DFT results

Mg substituting for Al at the Σ3 (111)[1-10] symmetric tilt grain boundary in CsCl-type NiAl, 3.52 solute atoms per nm²
functional: DFT (r2SCAN)
min. Mg-Ni interatomic distance, d_min: 2.67 Å
min. Mg-Al interatomic distance, d_min: 2.95 Å
Bader charge of the Mg solute: 1.60 e
extra boundary-normal displacement of the grains compared with the clean boundary (positive = expansion): 0.10 Å